Calculated properties

Within DFT-LDA, Zr4Se7S in Cm is found to have a theoretical energy gap of 0.35 eV.

monoclinic Hg2MgS5SeZn3 in Cm was studied in r2SCAN-L, where its theoretical energy gap equals 0.92 eV.

Within r2SCAN+SOC, orthorhombic CSiSn in Imm2 is found to have a theoretical energy gap of 0.00 eV.

Ca2N2F in C2/c (+2% biaxial strain in the (001) plane, other dimensions held) was studied in r2SCAN-L, where its theoretical energy gap equals 0.00 eV.

Within DFT (PBEsol), RbTlS in P3m1 is found to have a theoretical energy gap of 1.49 eV.

Within hybrid DFT (HSE06), cubic HfMn4Zr in F-43m (uniaxial strain ε = -0.5% along [110]) is found to have a theoretical energy gap of 0.00 eV.

In experiments on AlCNb2 (MAX phase, P63/mmc), the band gap is 0 eV (a metal, no gap). rhombohedral AlCNb2 in R3m was studied in WC, where its theoretical energy gap equals 0.00 eV.

Pb2CdSnTe4 in R3m (-1% uniaxial strain along [0001]) was studied in HISS, where its theoretical energy gap equals 0.67 eV.